Crystal, System, Method, Remark, Result
amorphous In-Ga-Zn oxide (In:Ga:Zn = 1:4:1), "O atom (bonded to 2 In and 1 Ga; 3.24 Å from the defect) at an O vacancy (charge +2; the missing O was bonded to 1 In and 2 Ga; nearest metals Ga at 2.6 Å, In at 2.7 Å, Ga at 3.1 Å, Ga at 3.3 Å and Zn at 3.4 Å)", HSE06 on r2SCAN geometries, such values missed their lab check; a learned potential made the glass; includes a lasting rearrangement of the glass, oxygen-17 quadrupolar coupling C_Q 5.98 MHz
amorphous InGaZnO_x (In/Ga/Zn molar ratio 1/2/1), "O atom (bonded to 2 Ga and 1 Zn; 2.76 Å from the defect) at an O vacancy holding one H (charge -1; as H on metal; the missing O was bonded to 3 Ga; nearest metals Ga at 1.4 Å, Zn at 2.0 Å, Ga at 2.3 Å, Zn at 3.0 Å and Ga at 3.2 Å)", r2SCAN, "such values missed their lab check; a learned potential made the glass; metals trap two of the electrons, and in HSE06 such forms are almost never as stable as charge +1", oxygen-17 quadrupolar coupling C_Q 5.18 MHz; asymmetry parameter of the nuclear quadrupole interaction 0.73
amorphous In-Ga-Zn oxide (In:Ga:Zn = 2:3:1), "O atom (bonded to 1 In and 2 Ga; 3.67 Å from the defect) at interstitial H (charge -1; as a hydroxyl; nearest metals Ga at 2.4 Å, In at 2.6 Å, Ga at 2.6 Å, In at 3.0 Å and Zn at 3.1 Å)", LAK on r2SCAN geometries, "such values missed their lab check; a learned potential made the glass; metals trap two of the electrons, and in HSE06 such forms are almost never as stable as charge +1", oxygen-17 quadrupolar coupling C_Q 5.06 MHz
amorphous InGaZnO4 of low density (5.24 g/cm³), "O atom (bonded to 1 Ga and 2 Zn; 3.30 Å from the defect) at interstitial H (charge -1; as a hydroxyl; nearest metals Ga at 2.5 Å, In at 2.6 Å, Zn at 2.8 Å, In at 3.0 Å and In at 3.1 Å)", r2SCAN, "such values missed their lab check; a learned potential made the glass; metals trap two of the electrons, and in HSE06 such forms are almost never as stable as charge +1", oxygen-17 quadrupolar coupling C_Q 4.83 MHz; asymmetry parameter of the nuclear quadrupole interaction 0.14
amorphous InGaZnO_x (In/Ga/Zn molar ratio 1/1/2), "O atom (bonded to 2 In and 1 Ga; 2.72 Å from the defect) at an O vacancy holding one H (charge -1; as H on metal; the missing O was bonded to 2 Ga and 1 Zn; nearest metals In at 1.8 Å, Zn at 2.1 Å, Ga at 2.7 Å, In at 3.0 Å and Ga at 3.1 Å)", r2SCAN, "such values missed their lab check; a learned potential made the glass; it may ionize in a larger cell; metals trap two of the electrons, and in HSE06 such forms are almost never as stable as charge +1", oxygen-17 quadrupolar coupling C_Q 4.60 MHz; asymmetry parameter of the nuclear quadrupole interaction 0.32
amorphous Ga2O3, "O atom (bonded to 3 Ga; 2.98 Å from the defect) at an O vacancy (charge +2; the missing O was bonded to 2 Ga; nearest metals Ga at 2.4 Å, Ga at 2.7 Å, Ga at 3.0 Å, Ga at 3.3 Å and Ga at 3.5 Å)", r2SCAN, such values missed their lab check; a learned potential made the glass, oxygen-17 quadrupolar coupling C_Q 6.13 MHz; asymmetry parameter of the nuclear quadrupole interaction 0.42
amorphous In-Ga oxide (In:Ga = 1:5), "O atom (bonded to 1 In and 2 Ga; 2.95 Å from the defect) at an O vacancy (charge +2; the missing O was bonded to 3 Ga; nearest metals Ga at 2.0 Å, Ga at 2.2 Å, Ga at 2.3 Å, Ga at 3.2 Å and Ga at 3.9 Å)", HSE06 on r2SCAN geometries, such values missed their lab check; a learned potential made the glass, oxygen-17 quadrupolar coupling C_Q 5.38 MHz
amorphous InGaZnO_x (In/Ga/Zn molar ratio 2/1/1), "O atom (neighbours Ga at 2.03 Å (which has 5 O), In at 2.03 Å (4 O), In at 2.27 Å (5 O), In at 2.28 Å (5 O); 2.56 Å from the defect) at an O vacancy holding one H (charge +1; as H on metal; the missing O was bonded to 4 In; nearest metals In at 2.0 Å, In at 2.3 Å, In at 2.5 Å, In at 2.7 Å and In at 3.6 Å)", r2SCAN, such values missed their lab check; a learned potential made the glass, oxygen-17 quadrupolar coupling C_Q -2.16 MHz; asymmetry parameter of the nuclear quadrupole interaction 0.46
amorphous In-Ga mixed oxide with a molar In-to-Ga ratio of 3:1, "O atom (bonded to 2 In and 1 Ga; 3.54 Å from the defect) at an O vacancy (charge 0; the missing O was bonded to 1 In and 2 Ga; nearest metals Ga at 2.0 Å, In at 2.0 Å, Ga at 2.7 Å, Ga at 3.2 Å and In at 3.5 Å)", r2SCAN, such values missed their lab check; a learned potential made the glass, oxygen-17 quadrupolar coupling C_Q 5.18 MHz; asymmetry parameter of the nuclear quadrupole interaction 0.35
amorphous In-Zn mixed oxide with a molar In-to-Zn ratio of 1:3, "O atom (bonded to 3 In and 1 Zn; 2.96 Å from the defect) at an O vacancy holding one H (charge +1; as H on metal; the missing O was bonded to 2 In and 2 Zn; nearest metals In at 2.1 Å, Zn at 2.2 Å, In at 2.5 Å, Zn at 2.7 Å and Zn at 2.7 Å)", r2SCAN, such values missed their lab check; a learned potential made the glass, oxygen-17 quadrupolar coupling C_Q 2.55 MHz; asymmetry parameter of the nuclear quadrupole interaction 0.60
amorphous In-Ga oxide (In:Ga = 1:1), "O atom (bonded to 3 In and 1 Ga; to 2 In and 1 Ga without the defect; 3.63 Å from the defect) at interstitial H (charge -1; as a hydroxyl; nearest metals Ga at 2.5 Å, Ga at 2.5 Å, Ga at 2.5 Å, In at 2.5 Å and Ga at 3.1 Å)", r2SCAN, "such values missed their lab check; a learned potential made the glass; metals trap two of the electrons, and in HSE06 such forms are almost never as stable as charge +1; includes a lasting rearrangement of the glass", oxygen-17 quadrupolar coupling C_Q 4.58 MHz; asymmetry parameter of the nuclear quadrupole interaction 0.64
amorphous In-Ga-Zn oxide (In:Ga:Zn = 4:2:3), "O atom (bonded to 2 In and 2 Zn at 2.06 to 2.20 Å), defect-free, quenched sample 3", HSE06 on r2SCAN geometries, such values missed their lab check; a learned potential made the glass, oxygen-17 quadrupolar coupling C_Q 2.33 MHz
amorphous InGaZnO_x (In/Ga/Zn molar ratio 1/1/4), "O atom (of a hydroxyl; neighbours Zn at 2.02 Å (which has 4 O), Zn at 2.14 Å (3 O), In at 2.16 Å (5 O); H at 0.984 Å; 0.98 Å from the defect) at interstitial H (charge -1; as a hydroxyl; nearest metals Ga at 2.5 Å, Zn at 2.6 Å, Zn at 2.6 Å, In at 2.6 Å and Zn at 2.7 Å)", r2SCAN, "such values missed their lab check; a learned potential made the glass; it may ionize in a larger cell; metals trap two of the electrons, and in HSE06 such forms are almost never as stable as charge +1", oxygen-17 quadrupolar coupling C_Q -5.52 MHz; asymmetry parameter of the nuclear quadrupole interaction 0.61
amorphous InGaZnO_x (In/Ga/Zn molar ratio 2/1/2), "O atom (bonded to 1 In, 1 Ga and 2 Zn; 3.79 Å from the defect) at interstitial H (charge -1; as a hydroxyl; nearest metals Zn at 2.4 Å, Ga at 2.5 Å, Ga at 2.6 Å, In at 2.8 Å and Ga at 2.8 Å)", LAK on r2SCAN geometries, "such values missed their lab check; a learned potential made the glass; the structure isn't a minimum in HSE06; it may ionize in a larger cell; metals trap two of the electrons, and in HSE06 such forms are almost never as stable as charge +1; includes a lasting rearrangement of the glass; the sign means little, as η is near 1", oxygen-17 quadrupolar coupling C_Q -2.14 MHz
amorphous In-Ga-Zn oxide (In:Ga:Zn = 1:3:2), "O atom (bonded to 1 In and 2 Ga; 2.62 Å from the defect) at an O vacancy holding two H (charge 0; as two H on metals; the missing O was bonded to 1 Ga and 3 Zn; nearest metals Ga at 1.8 Å, Zn at 2.0 Å, Zn at 2.2 Å, Zn at 2.2 Å and Ga at 3.0 Å)", LAK on r2SCAN geometries, "such values missed their lab check; a learned potential made the glass; the sign means little, as η is near 1", oxygen-17 quadrupolar coupling C_Q -4.51 MHz
amorphous In-Ga-Zn oxide (In:Ga:Zn = 5:1:3), "O atom (bonded to 3 In; 3.15 Å from the defect) at interstitial H (charge +1; as a hydroxyl; nearest metals Zn at 2.2 Å, Ga at 2.4 Å, In at 2.5 Å, In at 2.8 Å and In at 2.9 Å)", r2SCAN, such values missed their lab check; a learned potential made the glass, oxygen-17 quadrupolar coupling C_Q 5.14 MHz; asymmetry parameter of the nuclear quadrupole interaction 0.67
amorphous InGaZnO_x (In/Ga/Zn molar ratio 2/2/1), "O atom (bonded to 1 In and 2 Ga; 3.79 Å from the defect) at interstitial H (charge +1; as a hydroxyl; nearest metals Ga at 2.4 Å, In at 2.5 Å, Ga at 2.7 Å, Ga at 2.8 Å and In at 3.2 Å)", LAK on r2SCAN geometries, such values missed their lab check; a learned potential made the glass, oxygen-17 quadrupolar coupling C_Q 4.92 MHz
amorphous In-Zn mixed oxide with a molar In-to-Zn ratio of 1:5, "O atom (bonded to 1 In and 3 Zn at 1.92 to 2.25 Å) (the higher in coupling of 2 such), sample 1, generated by quenching, no defect introduced", HSE06 on r2SCAN geometries, such values missed their lab check; a learned potential made the glass, oxygen-17 quadrupolar coupling C_Q -1.64 MHz
amorphous InGaZnO_x (In/Ga/Zn molar ratio 4/1/1), "O atom (bonded to 3 In and 1 Zn; 3.43 Å from the defect) at interstitial H (charge +1; as a hydroxyl; nearest metals In at 2.5 Å, In at 2.6 Å, In at 2.8 Å, Ga at 3.1 Å and In at 3.1 Å)", LAK on r2SCAN geometries, such values missed their lab check; a learned potential made the glass, oxygen-17 quadrupolar coupling C_Q -2.95 MHz
amorphous In-Zn mixed oxide with a molar In-to-Zn ratio of 5:1, "O atom (bonded to 4 In at 2.08 to 2.27 Å), sample 1, generated by quenching, no defect introduced", HSE06 on r2SCAN geometries, such values missed their lab check; a learned potential made the glass, oxygen-17 quadrupolar coupling C_Q 2.91 MHz
amorphous Ga-Zn mixed oxide with a molar Ga-to-Zn ratio of 1:5, "O atom (bonded to 4 Zn; to 3 Zn without the defect; 2.80 Å from the defect) at interstitial H (charge -1; as H on metal; nearest metals Zn at 1.6 Å, Zn at 1.7 Å, Zn at 3.2 Å, Zn at 3.2 Å and Zn at 3.2 Å)", LAK on r2SCAN geometries, such values missed their lab check; a learned potential made the glass; usually not the lowest form at this charge, oxygen-17 quadrupolar coupling C_Q 3.68 MHz
amorphous InGaZnO_x (In/Ga/Zn molar ratio 3/1/2), "O atom (bonded to 1 In, 1 Ga and 1 Zn; 3.53 Å from the defect) at an O vacancy (charge +2; the missing O was bonded to 2 In and 1 Ga; nearest metals In at 2.2 Å, In at 2.5 Å, Ga at 3.0 Å, Ga at 3.1 Å and In at 3.3 Å)", HSE06 on r2SCAN geometries, such values missed their lab check; a learned potential made the glass; includes a lasting rearrangement of the glass, oxygen-17 quadrupolar coupling C_Q 4.71 MHz
amorphous Ga-Zn mixed oxide with a molar Ga-to-Zn ratio of 5:1, "O atom (bonded to 3 Ga; 3.08 Å from the defect) at interstitial H (charge -1; as a hydroxyl; nearest metals Ga at 2.4 Å, Ga at 2.4 Å, Zn at 2.9 Å, Ga at 2.9 Å and Ga at 3.3 Å)", HSE06 on r2SCAN geometries, "such values missed their lab check; a learned potential made the glass; metals trap two of the electrons, and in HSE06 such forms are almost never as stable as charge +1", oxygen-17 quadrupolar coupling C_Q 5.78 MHz
amorphous InGaZnO_x (In/Ga/Zn molar ratio 1/3/6), "O atom (bonded to 2 In and 1 Zn; 3.18 Å from the defect) at an O vacancy holding two H (charge +2; as one H on metal and a hydroxyl; the missing O was bonded to 1 Ga and 3 Zn; nearest metals Ga at 1.8 Å, Zn at 2.1 Å, Zn at 2.3 Å, Zn at 2.8 Å and Zn at 3.3 Å)", HSE06 on r2SCAN geometries, such values missed their lab check; a learned potential made the glass; the structure isn't a minimum in HSE06, oxygen-17 quadrupolar coupling C_Q 6.28 MHz